Calculated properties

Within hybrid DFT (HSE06), rhombohedral Pb3Cl3I2Br in R3 (remark: doubtful: it includes the strain energy of another functional's geometry) is found to have an energy of mixing from PbClI and PbClBr in the P3m1 structure of 0.693 meV/atom.